[HSE] zinc-blende GaAs, gallium-on-arsenic antisite next to a nitrogen atom occupying an arsenic lattice site, charge +1, spin 1/2, about C1 symmetry, nucleus: Ga with 3 Ga at 2.46 to 2.56 Å, part of the defect and with the most spin (remark: the isotropic part lacks core polarization): principal value of A(⁶⁹Ga) closest to zero = 63.2 MHz, middle principal value of A(⁶⁹Ga) by magnitude = -193 MHz, ⁶⁹Ga principal hyperfine coupling constant (largest in magnitude) = -195 MHz
[HSE] monoclinic Ga2O3, magnesium atom occupying a gallium lattice site next to a magnesium atom occupying a gallium lattice site, charge 0, spin 1, on the Ga site with 4 O at a mean 1.84 Å and the Ga site with 6 O at a mean 2.00 Å, about C1 symmetry, nucleus: Ga with 4 O at 1.82 to 1.88 Å, 1.88 Å from the atom with the most spin (remark: the isotropic part lacks core polarization): principal value of A(⁶⁹Ga) closest to zero = -37.3 MHz, middle principal value of A(⁶⁹Ga) by magnitude = -38.3 MHz, ⁶⁹Ga principal hyperfine coupling constant (largest in magnitude) = -39.5 MHz
[HSE] InGaZnO4 (P2/m), Li on Zn's site next to Li on Zn's site, Ga and Zn ordered in rows, charge -1, spin 1/2, about Cs symmetry, nucleus: Ga with 4 O at 1.84 to 1.86 Å, 2.64 Å from the atom with the most spin (remark: the isotropic part lacks core polarization): principal value of A(⁶⁹Ga) closest to zero = -36.7 MHz, middle principal value of A(⁶⁹Ga) by magnitude = -37.3 MHz, ⁶⁹Ga principal hyperfine coupling constant (largest in magnitude) = -37.8 MHz
[HSE] wurtzite GaN, iron atom occupying a gallium lattice site next to an indium atom occupying a gallium lattice site, charge +1, spin 2, about Cs symmetry, nucleus: Ga with 4 N at 1.94 to 1.98 Å, 3.17 Å from the atom with the most spin, mean of 2 alike (remark: the isotropic part lacks core polarization): principal value of A(⁶⁹Ga) closest to zero = 13.3 MHz, middle principal value of A(⁶⁹Ga) by magnitude = 14.0 MHz, ⁶⁹Ga principal hyperfine coupling constant (largest in magnitude) = 16.7 MHz
[HSE] cubic GaP, silicon atom occupying a gallium lattice site next to a phosphorus-site vacancy, charge -1, spin 1/2, about C1 symmetry, nucleus: Ga with 3 P at 2.40 to 2.55 Å and 1 Ga at 2.69 Å, 3.45 Å from the atom with the most spin (remark: a lower, rearranged state exists; the isotropic part lacks core polarization): principal value of A(⁶⁹Ga) closest to zero = 212 MHz, middle principal value of A(⁶⁹Ga) by magnitude = 219 MHz, ⁶⁹Ga principal hyperfine coupling constant (largest in magnitude) = 236 MHz
[HSE] ordered Hf0.5Zr0.5O2 (Pc), aluminum atom occupying a zirconium lattice site next to a gallium atom occupying a hafnium lattice site, polar orthorhombic phase, Hf and Zr in alternate (001) planes, charge -1, spin 1/2, about C1 symmetry, nucleus: Ga with 5 O at 1.92 to 2.12 Å, part of the defect, 2.31 Å from the atom with the most spin (remark: this charge is never the stable one; the isotropic part lacks core polarization): principal value of A(⁶⁹Ga) closest to zero = -21.8 MHz, middle principal value of A(⁶⁹Ga) by magnitude = -22.2 MHz, ⁶⁹Ga principal hyperfine coupling constant (largest in magnitude) = -22.8 MHz
[HSE] sapphire (Al2O3), gallium atom occupying an aluminum lattice site next to a lanthanum atom occupying an aluminum lattice site, charge +1, spin 1/2, about C1 symmetry, nucleus: Ga with 5 O at 1.82 to 2.12 Å, part of the defect, 2.36 Å from the atom with the most spin (remark: the isotropic part lacks core polarization): principal value of A(⁶⁹Ga) closest to zero = -50.3 MHz, middle principal value of A(⁶⁹Ga) by magnitude = -52.2 MHz, ⁶⁹Ga principal hyperfine coupling constant (largest in magnitude) = -56.8 MHz